DFT results

Formula & Symmetry & Method & Electric field gradient V$_{zz}$ at Cu [×10²¹ V/m²] & Electric field gradient asymmetry η at the copper nucleus & Unsigned quadrupole coupling constant (QCC) of Cu [MHz] & Highest-frequency Cu NQR line [MHz] & Electric field gradient V$_{zz}$ at C [×10²¹ V/m²] & Electric field gradient asymmetry η at the carbon nucleus \\
\hline
Hf$_{4}$CuC$_{2}$ & Cmcm & r2SCAN & -4.41 & 0.28 & 23.4 & 11.9 & -0.30 & 0.54 \\